{"formula": "C4H9Br2NO2", "sg": "P2_12_12_1, orthorhombic", "xc": "r²SCAN + SOC", "spin-orbit-induced spin splitting in the valence band [meV]": 2, "conduction-band spin splitting Δc [meV]": 1}
{"formula": "C1 Cs1 N1 S1", "sg": "Pnma, orthorhombic", "xc": "r²SCAN + SOC", "spin-orbit-induced spin splitting in the valence band [meV]": 0.00, "valence-band spin-splitting constant [eV Å]": 0.00, "conduction-band spin splitting Δc [meV]": 0.00, "spin-splitting coefficient αCB [eV Å]": 0.00}
{"formula": "C14H10ClN3S2", "sg": "P2_1, monoclinic", "xc": "r²SCAN + SOC", "spin-orbit-induced spin splitting in the valence band [meV]": 0.00, "conduction-band spin splitting Δc [meV]": 0.00}
{"formula": "Ge1 Na8 O18 Si6", "sg": "R-3m, rhombohedral", "xc": "r²SCAN + SOC", "spin-orbit-induced spin splitting in the valence band [meV]": 0.00, "valence-band spin-splitting constant [eV Å]": 0.00, "conduction-band spin splitting Δc [meV]": 0.00, "spin-splitting coefficient αCB [eV Å]": 0.00}
{"formula": "La3 S6 Sc1", "sg": "R-3, rhombohedral", "xc": "r²SCAN + SOC", "spin-orbit-induced spin splitting in the valence band [meV]": 0.00, "valence-band spin-splitting constant [eV Å]": 0.00, "conduction-band spin splitting Δc [meV]": 0.00, "spin-splitting coefficient αCB [eV Å]": 0.00}
{"formula": "Fe1 S1 Se1", "sg": "P2_13, cubic", "xc": "r²SCAN + SOC", "spin-orbit-induced spin splitting in the valence band [meV]": 15, "valence-band spin-splitting constant [eV Å]": 0.19, "conduction-band spin splitting Δc [meV]": 0.00}
{"formula": "Ra2AuInO4", "sg": "P4/mmm", "xc": "r²SCAN + SOC", "spin-orbit-induced spin splitting in the valence band [meV]": 0.00, "valence-band spin-splitting constant [eV Å]": 0.00, "conduction-band spin splitting Δc [meV]": 0.00, "spin-splitting coefficient αCB [eV Å]": 0.00}
{"formula": "Ag3 O4 V1", "sg": "P-43n, cubic", "xc": "r²SCAN + SOC", "spin-orbit-induced spin splitting in the valence band [meV]": 0.00, "valence-band spin-splitting constant [eV Å]": 0.08, "conduction-band spin splitting Δc [meV]": 0.00}